Simulation summary

We ran LC-ωPBE on FePO4 in C2 and found that its net magnetization is 0.00 μB per atom.

We ran r2SCAN on SrCaCoMoO6 in P4/n and found that its net magnetization is 0.30 μB per atom.